DFT results

crystal	space group	system	functional	net magnetic moment μ [μ_B/atom]
Fe₂Th	Fd3̄m	-	PBEsol	0.96
Sc₂MnMg	Pmm2	at 8 GPa	PBEsol	0.43
GaCuO₂	P3m1	+1% biaxial strain in the (0001) plane, other dimensions held	PBE+D3(BJ)	0.03
Rb2LiFeF6	P-3m1	-	PBE	0.50